Within r²SCAN, a defect pair of boron incorporated on the germanium sublattice and a silicon vacancy in zinc-blende SiGe (ordered alloy phase, net charge 0, trigonal (C3v) defect symmetry) (remark: may depend on the cell's size and k-points) is found to have a mean distance from B to 3 Si neighbours (for the defect's B) of 2.030 Å and a net spin moment of 1 μB.